First-principles data

| Crystal | Case | Theory | Remark | Transition level ε(2+/1+) measured from the VBM [eV] | Transition level ε(2+/1+) measured down from the CBM [eV] |
|---|---|---|---|---|---|
| hexagonal La2O3 | Sb_La, net spin 0 μB at charge +2 and 1 μB at charge +1, in a metastable form at charge +1 | HISS | one charge is never the lowest (negative U); this method missed its lab check | 4.02 | 1.87 |